DFT results

formula  symmetry  system  method  remark  result
SmRbGeSe₄  P2₁2₁2₁, no. 19  (001) face  r²SCAN+rVV10  4f levels left out  electron affinity at the semilocal level 1.93 eV; semilocal IP 3.87 eV
titania-II  Pbcn, no. 60  ion: H, by: interstitial, directions: 1  HSE06 (on a learned potential's structures, which DFT didn't relax again where its forces were small, with any size correction from that potential's own relaxations, and in HSE06's lattice)  -  hydrogen interstitial migration energy along the most favorable pathway (HSE06) 1.005 eV
Y3Pt2Ga9  Immm  -  r2SCAN  -  heat of formation -0.8 eV/atom
Ti₈C₂N₃  C2/m, no. 12  Mg as a dilute alloying solute  PBEsol  -  ΔH_sol(Mg on Ti site) 1.02 eV; ΔH_sol(Mg on Ti site) at saturation 1.02 eV; change in supercell volume on replacing one titanium atom with magnesium 2.1 Å^3
Ir₁₆MgCa₇O₄₈  P-1, no. 2  -  r2SCAN  -  cell volume per atom 13 Å^3/atom
V₂HoCaO₆  Pc, no. 7  -  r²SCAN+U  4f levels left out  computed lowest direct bandgap 0.69 eV
Fe₅P₄O₁₆  P-1, no. 2  -  HSE06  -  heat of formation -2.1 eV/atom
thortveitite-type indium disilicate  -  (110) face  PET-MAD, on structures that it relaxed and DFT didn't  on (110), with the saddle 0.75 eV below the gas  H₂O dissociation barrier starting from the gas-phase molecule, with energies and relaxed structures from a machine-learned interatomic potential 0.00 eV